NaSbO3 (R-3c) was studied in r²SCAN, where its net magnetic moment μ equals 0.00 μB per atom.
TaOI$_2$ (C2/m) was studied in rev-vdW-DF2, where its net magnetic moment μ equals 0.00 μB per atom.
Within HSE06+D3, GaSn$_4$I$_6$Br$_3$Cl$_4$ (P$\bar{3}$) is found to have a net magnetic moment μ of 0.00 μB per atom.
Ti$_2$VCrSi$_8$ (P3$_2$21) was studied in r²SCAN, where its net magnetic moment μ equals 0.04 μB per atom.
Within r²SCAN, orthorhombic CaMgHf2O6 (Pmc21) is found to have a net magnetic moment μ of 0.00 μB per atom.
Within r²SCAN, NaMg$_2$Hf$_2$Ta$_{11}$ (P4/mmm) is found to have a net magnetic moment μ of 0.00 μB per atom.
Sc$_2$HfTiIr$_4$ (Immm) was studied in r²SCAN, where its net magnetic moment μ equals 0.00 μB per atom.
Within r²SCAN+rVV10, CaCdGe$_2$N$_4$ (I$\bar{4}$) is found to have a net magnetic moment μ of 0.00 μB per atom.
Within HSE06, InGa$_3$O$_6$ (Cm) is found to have a net magnetic moment μ of 0.00 μB per atom.
Tc$_2$CoRu (Cmcm) was studied in r²SCAN, where its net magnetic moment μ equals 0.00 μB per atom.
K$_8$Sc$_9$Zr$_{18}$O$_{18}$N$_{18}$ (Cm) was studied in r²SCAN, where its net magnetic moment μ equals 0.00 μB per atom.
Within r²SCAN+rVV10, Mg$_2$CdTe$_3$ (Pnnm) is found to have a net magnetic moment μ of 0.00 μB per atom.
Nb6Sn3C4 (P-31m) was studied in r²SCAN+rVV10, where its net magnetic moment μ equals 0.00 μB per atom.
Within r²SCAN, Mg$_9$Ir$_2$Te$_{59}$O$_{130}$ (P1) is found to have a net magnetic moment μ of 0.00 μB per atom.
Zr$_5$Zn$_4$ (Im$\bar{3}$m) was studied in r²SCAN, where its net magnetic moment μ equals 0.00 μB per atom.
Within r²SCAN, ZrPd3 (I4/mmm) is found to have a net magnetic moment μ of 0.00 μB per atom.
Within PBEsol, TiTa3Si2 (Cmmm) is found to have a net magnetic moment μ of 0.00 μB per atom.
Within r²SCAN, Y$_6$NiPt$_7$ (R$\bar{3}$) is found to have a net magnetic moment μ of 0.00 μB per atom.
Within r²SCAN-L, Sr$_2$Ge (P$\bar{6}$2m) is found to have a net magnetic moment μ of 0.00 μB per atom.
TaW$_4$ (R$\bar{3}$m) was studied in r²SCAN, where its net magnetic moment μ equals 0.00 μB per atom.
Within r²SCAN, Sr$_2$Zr$_3$N$_5$ (P6$_3$/mmc) is found to have a net magnetic moment μ of 0.00 μB per atom.
Within r²SCAN, CsPtGa$_4$Sn$_2$ (P4/mmm) is found to have a net magnetic moment μ of 0.00 μB per atom.
Within r²SCAN, Mg$_{12}$TeS$_{11}$ (Pmmm) is found to have a net magnetic moment μ of 0.00 μB per atom.
Within r²SCAN, tetragonal TmNi2Si2 (I4/mmm) (remark: 4f moments left out) is found to have a net magnetic moment μ of 0.00 μB per atom.
Within r²SCAN, Cr2B9P13 (P3m1) is found to have a net magnetic moment μ of 0.00 μB per atom.
Within r²SCAN, W$_3$FeRu$_2$C (Fd$\bar{3}$m) is found to have a net magnetic moment μ of 0.37 μB per atom.
Na$_7$O$_3$(OH) (R3m) was studied in r²SCAN+rVV10, where its net magnetic moment μ equals 0.00 μB per atom.
Within r²SCAN, YNi$_4$In (P6$_3$mc) is found to have a net magnetic moment μ of 0.00 μB per atom.
SrMg$_6$Al$_6$Ti$_2$O$_{20}$ (R$\bar{3}$) was studied in r²SCAN+U, where its net magnetic moment μ equals 0.00 μB per atom.
Cs$_4$WAs$_2$Se$_2$ (Ccc2) was studied in r²SCAN, where its net magnetic moment μ equals 0.00 μB per atom.
Rb$_3$Sc$_8$S$_{12}$ (P$\bar{3}$m1) was studied in r²SCAN+rVV10, where its net magnetic moment μ equals 0.00 μB per atom.
Within r²SCAN, La$_4$Ga$_6$O$_{15}$ (Ima2) is found to have a net magnetic moment μ of 0.00 μB per atom.